According to r2SCAN+rVV10, the band of the O-H stretch of weakly hydrogen-bonded OH bonded to Si (the higher in wavenumber of 2 such; 2 modes per cell) at the reacting site before the step O-H* + Si(nPr)Cl3 → O-SiCl3* + C3H8 on α-cristobalite SiO2(101) with 4.9 single silanols per nm² (1.6 nm² cell) (remark: such values missed their lab check in r2SCAN+rVV10) has a harmonic wavenumber (intensity-weighted mean) of 3773 cm-1 and a harmonic wavenumber with D in place of H of 2747 cm-1.
At the r2SCAN level, the recoil ejection of F from the surface of clean Ge(100)-p(2×2) buckled-dimer surface after addition of 3.1 HF per nm² (primary knock-on atom F in the topmost position, 1 F–Ge bond to the slab, directed along the normal toward vacuum, 1.28 nm² cell, 0 K) shows a length of its F-Ge bond to the surface (before the kick) of 1.78 Å and a Bader charge of the kicked F (before the kick) of -0.68 e.